DFT results

TaZn3 (P63/mmc), tantalum-site niobium (site 2 of 2), 1 in 12 by DFT-HSE06 => DOS within ~0.4 eV of EF 0.256 states/eV per atom
CsCl-type RhIn (Pm-3m) by MS2 => DOS within ~0.4 eV of EF 0.503 states/eV per atom
MgTi2C (P63/mmc), neutral Ti vacancy, 32-atom cell by DFT-r2SCAN => DOS within ~0.4 eV of EF 0.718 states/eV per atom
Sc2Cu2Bi (P4/mbm) by SG4 => DOS within ~0.4 eV of EF 0.582 states/eV per atom
CaMg4Rh (Pmma) by HISS => DOS within ~0.4 eV of EF 0.421 states/eV per atom
Ta6OsRu (P4/mmm) by DFT (LDA) => DOS within ~0.4 eV of EF 0.564 states/eV per atom
Ca2Ru3CoB4 (P-4m2), C substituting for B (next to 4 Ru), 1 in 16 by r²SCAN+rVV10 => DOS within ~0.4 eV of EF 0.436 states/eV per atom
FePd2Mn3Ni9 (Imm2) by DFT-PBEsol => DOS within ~0.4 eV of EF 1.227 states/eV per atom, spin polarization near the Fermi level -7.74 %, largest atomic spin magnetic moment 3.154 Bohr magnetons, formation energy referenced to the Imm2 phases of FeMnNi3 and PdMnNi3 -8.895 meV/atom
ScZr4Se8 (R-3m), neutral antisite zirconium on the selenium sublattice (4-fold site), 26-atom cell by optB86b-vdW => DOS within ~0.4 eV of EF 0.512 states/eV per atom
V2AlC MAX phase (P63/mmc), carbon-site bromine, 1 in 8 by r²SCAN+SOC => DOS within ~0.4 eV of EF 0.612 states/eV per atom
Nb3W5 (Im-3m), neutral tungsten vacancy (next to 6 Nb and 2 W), 32-atom cell by TM => DOS within ~0.4 eV of EF 0.652 states/eV per atom
MnP-type PtSi, platinum-site rhodium, 6.25% Rh by DFT-HSE06 => DOS within ~0.4 eV of EF 0.202 states/eV per atom
ordered Hf0.25Zr0.75C (R-3m), carbon-site phosphorus (next to 6 Zr), 1 in 16 by r²SCAN+SOC => DOS within ~0.4 eV of EF 0.146 states/eV per atom
W3VS6Se2 (Imm2) by GFN1-xTB (tight binding) (remark: doubtful: it relaxed to a cell whose proportions differ from the given one's by over 8%) => DOS within ~0.4 eV of EF 0.485 states/eV per atom
TaNbCo3Cu (R3m), tantalum-site hafnium, 1 in 4 by DFT-PBEsol => DOS within ~0.4 eV of EF 1.318 states/eV per atom
La2Pd3CuAl4 (P-4m2), palladium-site nickel (4-fold site), 1 in 12 by OFR2 => DOS within ~0.4 eV of EF 0.716 states/eV per atom